Computed values

- RuRhPt₂Al₄ (#99), neutral point defect Vac(Al) (next to 8 Pt), 32-atom simulation cell, with respect to the elemental phases: AM05 (remark: doubtful: it includes the strain energy of another functional's geometry) formation energy 1.64 eV
- YbAgO2 (R-3m), neutral Yb vacancy, 28-atom cell, from the pure elements: r²SCAN+D3(BJ) (remark: doubtful: it includes the strain energy of another functional's geometry) formation energy 11.11 eV
- Pb₇SnS₄Se₄ (#10), neutral point defect Vac(Se), 32-atom simulation cell, with respect to the elemental phases: HSE06 hybrid DFT (remark: doubtful: it includes the strain energy of another functional's geometry) formation energy 2.30 eV
- Mg2CdHgTe4 (I-4), neutral Mg interstitial, 32-atom cell, from the pure elements: DFT (PBEsol) formation energy -0.43 eV
- Mo3Si4 (I4/mmm), neutral Si vacancy (10-fold site), 35-atom cell, Mo-rich: r2SCAN meta-GGA formation energy 1.99 eV
- HfTa₃V₈ (#156), neutral vanadium-on-tantalum antisite defect (next to 1 Hf, 3 Ta and 12 V), 36-atom simulation cell, with respect to the elemental phases: SevenNet-l3i5 (machine-learned potential) formation energy 0.92 eV
- LuFe4Cu3O12 (Im-3), neutral Fe vacancy, 40-atom cell, from the pure elements: r²SCAN+rVV10 (remark: doubtful: it includes the strain energy of another functional's geometry) formation energy 4.84 eV
- Zr₂MoSi₂ (#127), neutral point defect Vac(Mo), 30-atom simulation cell, with respect to the elemental phases: HSE06 hybrid DFT (remark: doubtful: it includes the strain energy of another functional's geometry) formation energy 2.68 eV
- Ni₉Sn₂Sb (#139), neutral point defect Vac(Ni) (site 3 of 4), 48-atom simulation cell, with respect to the elemental phases: PET-OMat-S (machine-learned potential) formation energy 0.52 eV
- Sr₂AgZn₄Ga₃ (#115), neutral point defect Znᵢ, 30-atom simulation cell, with respect to the elemental phases: MACE-MPA-0 (machine-learned potential) formation energy 1.16 eV
- NbRuGe (P-6m2), neutral Ru-on-Nb antisite, 36-atom cell, from the pure elements: r2SCAN meta-GGA (remark: doubtful) formation energy 1.10 eV
- Si₆CGe₅ (#6), neutral point defect Vac(Si) (site 2 of 6), 24-atom simulation cell, with respect to the elemental phases: r²SCAN+SOC (remark: doubtful: it includes the strain energy of another functional's geometry) formation energy 2.51 eV